Computed values

When hcp indium is calculated with HSE06 hybrid DFT, the near-Fermi-level density of states (DOS, window half-width ≈ 0.2 eV) is 0.412 states/eV per atom.
We ran DFT-LDA on Au₂Al₃ (space group P3̄m1) and found that its near-Fermi-level density of states (DOS, window half-width ≈ 0.2 eV) is 0.279 states/eV per atom, its elastic tensor component C11 is 175.6 GPa, its elastic tensor component C12 is 127.5 GPa, its elastic tensor component C13 is 80.79 GPa, its elastic tensor component C33 is 149.9 GPa and its elastic tensor component C44 is 21.26 GPa.
When Mg₂Y₂LuIn (space group P3̄m1) ((0001)-plane biaxial strain: -0.75%) is calculated with rev-vdW-DF2, the near-Fermi-level density of states (DOS, window half-width ≈ 0.2 eV) is 0.853 states/eV per atom.
When CaZn₃Ga (space group I4mm) is calculated with DFT (PBEsol), the near-Fermi-level density of states (DOS, window half-width ≈ 0.2 eV) is 0.384 states/eV per atom, the G_Hill is 27.40 GPa, the polycrystalline Young's modulus (Hill) is 72.03 GPa, the elastic tensor component C11 is 96.39 GPa, the elastic tensor component C12 is 36.68 GPa and the elastic tensor component C13 is 55.08 GPa.
We ran DFT-LDA on Ni₂GaZn (space group P6₃/mmc) and found that its near-Fermi-level density of states (DOS, window half-width ≈ 0.2 eV) is 0.530 states/eV per atom.
When RuPd₅ (space group P6̄2m) (uniaxially strained by +3% along [112̄0]) is calculated with HSE06 hybrid DFT, the near-Fermi-level density of states (DOS, window half-width ≈ 0.2 eV) is 1.107 states/eV per atom, the strain energy is 3.622 meV atom⁻¹ and the stress along the uniaxial loading direction (positive for tension) is 3.639 GPa.
When Ir₂CuZn (space group P4mm) (uniaxially strained by -1.5% along [100]) is calculated with r2SCAN+rVV10, the near-Fermi-level density of states (DOS, window half-width ≈ 0.2 eV) is 0.634 states/eV per atom, the average v_F is 3.927 10⁵ m/s, the strain energy is 2.799 meV atom⁻¹ and the stress along the uniaxial loading direction (positive for tension) is -4.636 GPa.
When NiAs-type SnCu ((101̄0)-plane biaxial strain: -2.4%) is calculated with HSE06 hybrid DFT (remark: doubtful: the k-mesh, or the interpolation on it, may be too coarse), the near-Fermi-level density of states (DOS, window half-width ≈ 0.2 eV) is 0.260 states/eV per atom and the average v_F is 13.19 10⁵ m/s.